formula, symmetry, system, theory, remark, result, lab value
orthorhombic Pb4TeSeS2, Fmm2, -, PBEsol, -, formation energy -0.31 eV/atom, -
monoclinic SnSi5C6, Cm, +0.75% uniaxial strain along [001], PBE, -, longest C–X distance (X = first-shell neighbor) 2.156 angstrom; ⟨ε_⊥⟩ -0.071 %, -
InB7P5As3, Cm, -, PET-OMAD-S (machine-learned potential), without LO-TO splitting, highest Γ-point phonon frequency 774 cm^-1, -
γ′-Fe4C, Pm-3m, -, RPBE, -, density of electronic states g(E) within roughly 0.2 eV on either side of the Fermi level 1.077 states/eV per atom; spin polarisation in the vicinity of the Fermi level -69.04 %; largest local magnetic moment (spin contribution) 3.058 μ_B, -
monoclinic FeIrPtNi, P2/m, -, PBEsol, not the ground state, mass per unit volume 16.00 g/cc; mean nearest-neighbour distance 2.606 angstrom; unit cell dimension a 4.476 angstrom; length of lattice vector b 2.671 angstrom; lattice constant c 4.624 angstrom; lattice angle β of the conventional cell 109.6 °, -
orthorhombic Ba2SrTi3O9, Pmm2, -1% uniaxial strain along [010], MACE-MPA-0 (machine-learned potential), -, cell volume per atom 13.0 A^3/atom, -
Zr2Se3S, -, two-dimensional (2D) nanosheet, PBEsol, -, electron effective mass 0.35 m₀, -
tetragonal EuSn3, P4/mmm, -, r2SCAN, -, formation energy -0.49 eV/atom, "EuSn3 (AuCu3 type, Pm-3m): formation enthalpy = -50.48 kcal/mol"
Zr2GeSiO8, I-4, -, r2SCAN, doubtful: the result may have an error that comes from the set-up or the analysis, average first-shell bond length around the Zr site 2.177 angstrom, -
tetragonal Bi2OS2, P4/nmm, -, PET-OMat-S+D3(BJ) (machine-learned potential), -, cell volume per atom 21.6 A^3/atom, -
trigonal ZnMgSeTe, P3m1, -, RPBE, -, theoretical E_gap 0.60 eV, -
SnCl4, C2/c, -, PBE+D3(BJ), doubtful, cell volume per atom 27.5 A^3/atom, -
defect chalcopyrite ZnGa2S4, -, -1% uniaxial strain along [100], PBEsol, -, theoretical minimum direct band gap 2.343 eV, -
trigonal GaAlP2, P3m1, -1.6% uniaxial strain along [0001], PBE, -, minimum optical phonon frequency ω_min at the Γ point (imaginary modes negative) 87.89 cm^-1, -
orthorhombic BaNiTl4, Pmma, -, PBE, -, unit cell dimension a 8.778 angstrom; length of lattice vector b 4.578 angstrom; lattice constant c 8.423 angstrom, -
TaWSe4, -, two-dimensional (2D) nanosheet, PBEsol, -, work function Φ 5.37 eV, -